{"formula": "Ga4Al2BP7", "sg": "R3m", "case": "neutral Ga vacancy (site 3 of 4), 56-atom cell", "xc": "HSE06", "remark": "doubtful: the moment doesn't fit the electron count, so bands are partly filled on this k-mesh", "calculated widest DOS gap near the Fermi level E_F [eV]": 0.263, "calculated energy gap between occupied and unoccupied states [eV]": 0.000, "total spin moment m_s of the cell [Bohr magnetons]": 1.5, "maximum local spin moment [Bohr magnetons]": 0.391}
{"formula": "Mg2SiO4", "sg": "Fd-3m, No. 227", "xc": "mTASK", "calculated widest DOS gap near the Fermi level E_F [eV]": 7.903, "calculated energy gap between occupied and unoccupied states [eV]": 7.903, "observed": "Mg2SiO4 (forsterite, Pnma): optical gap 7.5 eV (single crystal, onset of absorption, possibly excitonic, band gap may be higher, optical transmission)"}
{"formula": "K2PdF4", "sg": "P4/mmm, No. 123", "case": "Vac_F^{×}, cell size N_atoms = 28", "xc": "DD-PBE0", "remark": "doubtful", "calculated widest DOS gap near the Fermi level E_F [eV]": 6.017}
{"formula": "In5Ga2P6As", "sg": "Cm", "case": "Cd substituting for In (site 1 of 5), 10% Cd", "xc": "GGA-PBEsol", "calculated widest DOS gap near the Fermi level E_F [eV]": 0.632, "calculated energy gap between occupied and unoccupied states [eV]": 0.000}